First-principles data

| Compound | Method | Bulk modulus [GPa] |
|---|---|---|
| full-Heusler Co2FeGa | DFT (r2SCAN) | 203 |